DFT results

a parallel bilayer of GaSe-type InTe sliding from AbbA BccB to AbbA CaaC stacking, sites lettered from the bottom, anions in capitals by r2SCAN+rVV10 (remark: not checked against measurements) -> change in the electrostatic potential step (vacuum above minus below) 65.6 mV, switchable 2D polarization (half the magnitude of the change in the vertical dipole per area) 0.290 pC/m, interlayer binding energy 14.14 meV/Å², sliding barrier 22.06 meV per unit cell, sliding barrier per area 1.379 meV/Å², peak interlayer shear stress 282 MPa
sliding parallel MoSi2N4 bilayer, from AbBcBbA BcCaCcB to AbBcBbA CaAbAaC stacking, -4% in-plane biaxial strain, sites labeled bottom to top, uppercase for anions and lowercase for cations by HSE06-D3(BJ) on r2SCAN+rVV10 geometries (remark: not checked against measurements) -> change in the electrostatic potential step (vacuum above minus below) -157.0 mV, switchable 2D polarization (half the magnitude of the change in the vertical dipole per area) 0.695 pC/m
bilayer of BiTeI (I-Bi-Te from the bottom) on BiTeI (Te-Bi-I from the bottom) sliding from AbC AcB to AbC BaC stacking, bottom-up stacking notation, uppercase anions by HSE06-D3(BJ) on r2SCAN+rVV10 geometries (remark: not checked against measurements) -> change in the electrostatic potential step (vacuum above minus below) -7.6 mV, switchable 2D polarization (half the magnitude of the change in the vertical dipole per area) 0.034 pC/m
bilayer of H-MoSTe (S-Mo-Te from the bottom) on H-MoSTe (Te-Mo-S from the bottom) sliding from AbA BcB to AbA CaC stacking, bottom-up stacking notation, uppercase anions by HSE06-D3(BJ) on r2SCAN+rVV10 geometries (remark: not checked against measurements) -> change in the electrostatic potential step (vacuum above minus below) 149.9 mV, switchable 2D polarization (half the magnitude of the change in the vertical dipole per area) 0.663 pC/m
bilayer of GaSe-type GaInS2 (S-Ga-In-S from the bottom) on GaSe sliding from AbbA BccB to AbbA CaaC stacking, sites labeled bottom to top, uppercase for anions and lowercase for cations, strained to the same lattice parameter by HSE06-D3(BJ) on r2SCAN+rVV10 geometries (remark: not checked against measurements) -> change in the electrostatic potential step (vacuum above minus below) 10.0 mV, switchable 2D polarization (half the magnitude of the change in the vertical dipole per area) 0.044 pC/m
antiparallel bilayer of GaSe-type AlSe on ZrS2 sliding from AbC AccA to AbC BaaB stacking, sites labeled bottom to top, uppercase for anions and lowercase for cations, strained to the same lattice parameter by HSE06-D3(BJ) on r2SCAN+rVV10 geometries (remark: not checked against measurements) -> change in the electrostatic potential step (vacuum above minus below) -27.0 mV, switchable 2D polarization (half the magnitude of the change in the vertical dipole per area) 0.119 pC/m